Simulation summary

According to r2SCAN, AlLaSrO4 (space group P212121, #19) has a density of 5.25 g/cc, an energy relative to the most stable decomposition products of 34 meV/atom and a cohesive energy of 6.36 eV per atom. When AlLaSrO4 (tetragonal, I4/mmm) is measured, the density is 5.93 g/cm³.
At the r2SCAN+rVV10 level, Ag3AuTe2 (space group I4132) shows a density of 9.23 g/cc, an energy relative to the most stable decomposition products of 2 meV/atom and a cohesive energy of 3.11 eV per atom. When Ag3AuTe2 (I4132) is measured, the density is 9.1 g/cm³ (petzite).
According to r2SCAN, Ti2CN (space group R-3m) has a density of 5.16 g/cc, an energy relative to the most stable decomposition products of 8 meV/atom, a cohesive energy of 6.94 eV per atom and an electronic density of states at the Fermi level N(EF) of 0.33 per eV per atom.
According to r2SCAN+rVV10, Ga3AgPm (space group I-4m2, #119) has a density of 7.96 g/cc, an energy relative to the most stable decomposition products of -28 meV/atom and an electronic density of states at the Fermi level N(EF) of 0.22 per eV per atom.
At the r2SCAN+U level, NiGeO2 (space group P21/c) shows a density of 5.01 g/cc and an energy relative to the most stable decomposition products of 283 meV/atom.
At the r2SCAN level, ordered Hf0.25Ti0.75C (space group C2/m, #12) shows a density of 7.14 g/cc, an energy relative to the most stable decomposition products of 40 meV/atom, a cohesive energy of 7.33 eV per atom and an electronic density of states at the Fermi level N(EF) of 0.13 per eV per atom.
At the r2SCAN level, Sr2RhCu (space group Amm2) shows a density of 5.29 g/cc, an energy relative to the most stable decomposition products of 38 meV/atom, a cohesive energy of 3.41 eV per atom and an electronic density of states at the Fermi level N(EF) of 0.37 per eV per atom.
At the HSE06+D3 level, BiB31N32 (space group Imm2) shows a density of 2.79 g/cc and an energy relative to the most stable decomposition products of 224 meV/atom.
According to revTPSS, Co2TaZr2 (space group Immm, #71) has a density of 9.67 g/cc and an electronic density of states at the Fermi level N(EF) of 0.85 per eV per atom.
According to r2SCAN+rVV10, α-quartz BeF2 (space group P3121, #152) has a density of 2.49 g/cc, an energy relative to the most stable decomposition products of -1910 meV/atom and a cohesive energy of 5.41 eV per atom. When BeF2 (amorphous, glass) is measured, the density is 1.99 g/cm³. When BeF2 (phase not stated) is measured, the cohesive energy is 5.187 eV per atom.
According to r2SCAN, La4ThN5 (space group I4/m) (no spin) has a density of 7.77 g/cc, a cohesive energy of 6.18 eV per atom and an electronic density of states at the Fermi level N(EF) of 0.197 per eV per atom.
At the r2SCAN level, InPdSb (space group F-43m, #216) shows a density of 8.40 g/cc, an energy relative to the most stable decomposition products of 34 meV/atom, a cohesive energy of 3.42 eV per atom and an electronic density of states at the Fermi level N(EF) of 0.32 per eV per atom.
According to r2SCAN+rVV10, AuAg2Br6 (space group P-1, #2) has a density of 5.60 g/cc, an energy relative to the most stable decomposition products of 54 meV/atom and a cohesive energy of 2.36 eV per atom.
According to r2SCAN, calcite LuBO3 has a density of 6.84 g/cc, an energy relative to the most stable decomposition products of 8 meV/atom and a cohesive energy of 7.09 eV per atom. Experimentally, LuBO3 (phase not stated) has a density of 6.9 g/cm³.
At the r2SCAN level, CaMgGe (space group P4/nmm) shows a density of 3.23 g/cc, an energy relative to the most stable decomposition products of 23 meV/atom and a cohesive energy of 3.20 eV per atom.
At the r2SCAN level, Ni4La2GeSb3 (space group P4mm, #99) shows a density of 8.10 g/cc, an energy relative to the most stable decomposition products of 72 meV/atom, a cohesive energy of 4.49 eV per atom and an electronic density of states at the Fermi level N(EF) of 0.57 per eV per atom.
At the r2SCAN level, Be2La4SrBaO10 (space group P21, #4) shows a density of 6.48 g/cc, an energy relative to the most stable decomposition products of 31 meV/atom and a cohesive energy of 6.45 eV per atom.
According to r2SCAN, Al4C2SeS (space group I-4) has a density of 3.19 g/cc, an energy relative to the most stable decomposition products of 8 meV/atom and a cohesive energy of 5.02 eV per atom.
At the r2SCAN level, TlMoHf2 (space group P4/mmm, #123) shows a density of 13.51 g/cc, an energy relative to the most stable decomposition products of -44 meV/atom, a cohesive energy of 5.23 eV per atom and an electronic density of states at the Fermi level N(EF) of 0.53 per eV per atom.
At the r2SCAN level, HgMg2Se3 (space group Cc, #9) shows a density of 4.93 g/cc, an energy relative to the most stable decomposition products of 14 meV/atom and a cohesive energy of 2.97 eV per atom.
According to r2SCAN, Mn3Co (space group Immm) has a density of 7.18 g/cc, an energy relative to the most stable decomposition products of 46 meV/atom, a cohesive energy of 3.73 eV per atom and an electronic density of states at the Fermi level N(EF) of 0.49 per eV per atom.
According to r2SCAN+rVV10, Y6WO12 (space group R-3) has a density of 5.94 g/cc, an energy relative to the most stable decomposition products of -10 meV/atom and a cohesive energy of 7.29 eV per atom. Measurements on Y6WO12 (Fm-3m) find a density of 6000 kg/m³.
At the HSEsol level, Sn4ZnPb11Te16 (space group Cm, #8) shows a density of 7.67 g/cc and an energy relative to the most stable decomposition products of 28 meV/atom.
According to r2SCAN, Y5S7 (space group C2/m, #12) has a density of 4.04 g/cc, an energy relative to the most stable decomposition products of 1 meV/atom, a cohesive energy of 5.84 eV per atom and an electronic density of states at the Fermi level N(EF) of 0.12 per eV per atom. As measured, it has a density of 4.18 g/cm³ (X-ray).
At the PBEsol level, CuAl2-type FeGe2 shows a density of 8.10 g/cc, an energy relative to the most stable decomposition products of 23 meV/atom and an electronic density of states at the Fermi level N(EF) of 0.32 per eV per atom. Experiment gives it a density of 7.7 g/cm³ (tetragonal).
At the r2SCAN level, InNd4Se3 (space group I4/mmm, #139) shows a density of 6.83 g/cc, an energy relative to the most stable decomposition products of -11 meV/atom and an electronic density of states at the Fermi level N(EF) of 0.30 per eV per atom.
According to r2SCAN, NaK2Cl3 (space group P-3m1, #164) has a density of 2.06 g/cc, an energy relative to the most stable decomposition products of 17 meV/atom and a cohesive energy of 3.29 eV per atom.
At the r2SCAN+rVV10 level, Zr5Te4 (space group I4/m, #87) shows a density of 7.12 g/cc, an energy relative to the most stable decomposition products of -7 meV/atom, a cohesive energy of 5.42 eV per atom and an electronic density of states at the Fermi level N(EF) of 0.62 per eV per atom.
At the r2SCAN+rVV10 level, UPt8 (space group I4/mmm) shows a density of 20.66 g/cc, an energy relative to the most stable decomposition products of -28 meV/atom, a cohesive energy of 6.54 eV per atom and an electronic density of states at the Fermi level N(EF) of 0.72 per eV per atom.
At the revTPSS level, Al4ZnNi2La (space group Immm, #71) shows a density of 5.38 g/cc and an electronic density of states at the Fermi level N(EF) of 0.39 per eV per atom.
At the r2SCAN level, TlCdZr2 (space group Cmmm, #65) shows a density of 9.47 g/cc, an energy relative to the most stable decomposition products of 6 meV/atom, a cohesive energy of 3.81 eV per atom and an electronic density of states at the Fermi level N(EF) of 0.68 per eV per atom.
At the r2SCAN level, InTbGe2O7 (space group C2/c, #15) shows a density of 5.89 g/cc and an energy relative to the most stable decomposition products of 21 meV/atom.